NiSi in Pnma, Al-Al pair (Al on Si's site), MnP type structure, 96-site supercell, 3.85 Å apart, on lattice sites 3.80 Å apart, sharing 2 host neighbours; PBEsol on rescaled r2SCAN geometries (remark: not checked against measurements); binding energy (positive if they attract): -0.039 eV
Mo in Im-3m, H-P pair (interstitial H and P on Mo's site), 108-site supercell, 3.63 Å apart, sharing 1 host neighbour, H beside 4 Mo; RPBE on rescaled r2SCAN geometries (remark: not checked against measurements); binding energy (positive if they attract): 0.022 eV